Computed values

InSb3Se6 (#160) / r2SCAN+rVV10 / ΔE_f -0.37 eV per atom
InBiBa2O6 (#225) / r2SCAN+rVV10 / volume per atom 15.0 Å3/atom
ZrScN (#187) / anisotropic Eliashberg theory in r2SCAN / T_c (anisotropic Eliashberg, r2SCAN, any SOC correction included) 3.0 K
Au4MgSc3 (#166) / DFT (r2SCAN) / ΔE_f -0.83 eV per atom
TaTiGaO6 (#102) / r2SCAN with independent particles and HSE06's gap, at 589 nm / birefringence Δn at 589 nm for a photon energy below the direct gap 0.136 / refractive index n at 589 nm (below the direct band gap) 2.28
MoYN3 (#15) / DFT (r2SCAN) / vertical energy gap from the conduction band edge to the next band up 0.24 eV / smallest energy separation to the next band among states near the valence band maximum 0.13 eV / hole effective mass in the lightest direction 0.54 m_e / m_h* along the heaviest direction 2.70 m_e / absolute VBM offset between spin channels 0.00 eV / energy separation between the highest and second-highest valence bands at the VBM k-point 0.26 eV
Cu3Au-type Pt3Mn / Meep, on r2SCAN / WGP ER (λ = 248 nm) 20.1 dB / wire grid polarizer transmission (248 nm) 48 %
Ti4SiC2 (#194) / DFT (r2SCAN) / volume per atom 13.0 Å3/atom
Y3PbN2 (#194) / the bands' velocities (r2SCAN, with PBEsol's spin-orbit correction) / plasma frequency (r2SCAN, with any SOC correction) 3.45 eV
Sc3P2Te (#194) / phonons alone in r2SCAN, at 300 K / electron λ_mfp (300 K, r2SCAN) 15.1 nm
LiVCl4 (P2/c) / r2SCAN+rVV10 (remark: the magnetic order is undecided) / magnetization M 0.33 μB/atom
Co3Fe2Ge(01-11) slab (#164) / DFT (r2SCAN) / surface energy σ 2.39 J/m²